DFT results

When C1 Ge2 Si3 (space group P3m1) (-1.5% equibiaxial strain in (0001)) is calculated with r2SCAN meta-GGA, the D(E) averaged from about 0.2 eV below to about 0.2 eV above E_F is 0.125 states/eV per atom.
When CrGe2S3 (space group Immm) (-1.2% uniaxial strain along [001]) is calculated with DFT (PBEsol), the D(E) averaged from about 0.2 eV below to about 0.2 eV above E_F is 0.261 states/eV per atom, the spin polarization P close to the Fermi level is 99.67 %, the largest local magnetic moment (spin contribution) is 3.504 μB, the E(ε) − E(0) is 0.717 meV atom⁻¹ and the σ (uniaxial, tension positive) is -0.970 GPa.
We ran DFT (PBE) on C2 Ge1 Mn6 Si1 (space group P4/mmm) and found that its D(E) averaged from about 0.2 eV below to about 0.2 eV above E_F is 0.651 states/eV per atom, its spin polarization P close to the Fermi level is -36.20 % and its largest local magnetic moment (spin contribution) is 0.986 μB.
We ran DFT (PBEsol) on In1 N1 Sn2 (space group P63/mmc) and found that its D(E) averaged from about 0.2 eV below to about 0.2 eV above E_F is 0.362 states/eV per atom.
We ran r2SCAN meta-GGA on rock-salt tin antimonide (uniaxial ε_[111] = +2%, ε_⊥ = 0) (remark: doubtful: the k-mesh, or the interpolation on it, may be too coarse) and found that its D(E) averaged from about 0.2 eV below to about 0.2 eV above E_F is 0.414 states/eV per atom and its mean Fermi velocity ⟨v_F⟩ is 13.96 10⁵ m/s.
We ran SCAN on Ge1 Si1 Ta1 (space group Fdd2) (uniaxial ε_[100] = +1.5%, ε_⊥ = 0) and found that its D(E) averaged from about 0.2 eV below to about 0.2 eV above E_F is 0.278 states/eV per atom.
When Mn1 Nb1 Sb2 (space group P-3m1) is calculated with DFT (PBEsol), the D(E) averaged from about 0.2 eV below to about 0.2 eV above E_F is 0.653 states/eV per atom, the mean Fermi velocity ⟨v_F⟩ is 2.889 10⁵ m/s, the spin polarization P close to the Fermi level is -27.78 % and the largest local magnetic moment (spin contribution) is 3.134 μB.
We ran DFT (PBE) on RuPdCo2Ge4 (space group Pm) and found that its D(E) averaged from about 0.2 eV below to about 0.2 eV above E_F is 0.403 states/eV per atom, its spin polarization P close to the Fermi level is -15.72 % and its largest local magnetic moment (spin contribution) is 0.640 μB.
When Cd1 Cu1 O2 (space group R3m) is calculated with DFT (PBE), the D(E) averaged from about 0.2 eV below to about 0.2 eV above E_F is 0.808 states/eV per atom, the mean Fermi velocity ⟨v_F⟩ is 1.810 10⁵ m/s, the spin polarization P close to the Fermi level is -34.59 % and the largest local magnetic moment (spin contribution) is 0.294 μB.
We ran DFT (PBEsol) on Ca1 Nb2 O6 Pb1 (space group Amm2) (-1.5% uniaxial strain parallel to [100]) and found that its D(E) averaged from about 0.2 eV below to about 0.2 eV above E_F is 0.320 states/eV per atom, its E(ε) − E(0) is 2.840 meV atom⁻¹ and its σ (uniaxial, tension positive) is -4.942 GPa.
We ran DFT (PBEsol) on C3 Ge1 Si4 (space group P-43m) (-3% equibiaxial strain in (001)) and found that its D(E) averaged from about 0.2 eV below to about 0.2 eV above E_F is 0.132 states/eV per atom.
We ran DFT-LDA on ordered Zr0.25Ti0.75Si (space group Pm) (+0.5% equibiaxial strain in (001)) and found that its D(E) averaged from about 0.2 eV below to about 0.2 eV above E_F is 0.297 states/eV per atom, its E(ε) − E(0) is 0.478 meV atom⁻¹ and its mean in-plane stress σ_∥ (positive = tensile) is 1.471 GPa.
When P1 Sb1 Sr1 (space group P4/nmm) is calculated with DFT-LDA (remark: doubtful: the k-mesh, or the interpolation on it, may be too coarse), the D(E) averaged from about 0.2 eV below to about 0.2 eV above E_F is 0.089 states/eV per atom.
We ran DFT (PBE) on ordered W0.125Mo0.875 (space group P2/m) and found that its D(E) averaged from about 0.2 eV below to about 0.2 eV above E_F is 0.619 states/eV per atom.
When Ag1 Ce1 Cu1 Ge2 (space group I-4m2) is calculated with DFT (PBE) (remark: doubtful), the D(E) averaged from about 0.2 eV below to about 0.2 eV above E_F is 1.542 states/eV per atom and the spin polarization P close to the Fermi level is 78.44 %.
We ran revPBE on Bi2 Fe1 Ir1 O6 (space group P4mm) and found that its D(E) averaged from about 0.2 eV below to about 0.2 eV above E_F is 0.402 states/eV per atom, its spin polarization P close to the Fermi level is -44.58 % and its largest local magnetic moment (spin contribution) is 3.451 μB.
We ran DFT-LDA on CrB-type calcium monosilicide and found that its D(E) averaged from about 0.2 eV below to about 0.2 eV above E_F is 0.467 states/eV per atom and its mean Fermi velocity ⟨v_F⟩ is 3.727 10⁵ m/s.
We ran optB88-vdW on Cu (space group Fm-3m) and found that its D(E) averaged from about 0.2 eV below to about 0.2 eV above E_F is 0.304 states/eV per atom, its mean Fermi velocity ⟨v_F⟩ is 11.02 10⁵ m/s, its G_H is 46.38 GPa, its modulus of elasticity (Hill average) is 125.1 GPa, its elastic modulus C11 is 171.1 GPa and its elastic modulus C12 is 121.3 GPa. Measurements on it find a shear modulus of 48 GPa (polycrystal, 293 K), a Young's modulus of 120 GPa (293 K, soft), a C11 of 168 GPa (fcc, single crystal) and a C12 of 123 GPa (fcc, single crystal, 298 K).
When Al2 Ir1 Rh1 (space group P4/mmm) (-1% equibiaxial strain in (001)) is calculated with DFT-LDA, the D(E) averaged from about 0.2 eV below to about 0.2 eV above E_F is 0.324 states/eV per atom, the mean Fermi velocity ⟨v_F⟩ is 4.217 10⁵ m/s, the E(ε) − E(0) is 2.919 meV atom⁻¹ and the mean in-plane stress σ_∥ (positive = tensile) is -2.820 GPa.
We ran rev-vdW-DF2 on TaSe2 (space group P63/mmc) and found that its D(E) averaged from about 0.2 eV below to about 0.2 eV above E_F is 0.824 states/eV per atom.
When Co2 Fe1 Pd1 (space group P4/mmm) is calculated with DFT-LDA, the D(E) averaged from about 0.2 eV below to about 0.2 eV above E_F is 1.006 states/eV per atom, the mean Fermi velocity ⟨v_F⟩ is 2.902 10⁵ m/s, the spin polarization P close to the Fermi level is -47.16 % and the largest local magnetic moment (spin contribution) is 2.581 μB.
We ran DFT (PBEsol) on C2 Cr4 Sn1 Zn1 (space group P-6m2) (in the unit cell of Cr4ZnGeC2) and found that its D(E) averaged from about 0.2 eV below to about 0.2 eV above E_F is 0.921 states/eV per atom, its spin polarization P close to the Fermi level is 1.24 % and its largest local magnetic moment (spin contribution) is 0.061 μB.
We ran r2SCAN meta-GGA on Ni2GeSi (space group Pmn21) and found that its D(E) averaged from about 0.2 eV below to about 0.2 eV above E_F is 0.293 states/eV per atom.
When WNiSi4 (space group R-3m) (at 2.5 GPa) is calculated with LAK (remark: doubtful), the D(E) averaged from about 0.2 eV below to about 0.2 eV above E_F is 0.129 states/eV per atom.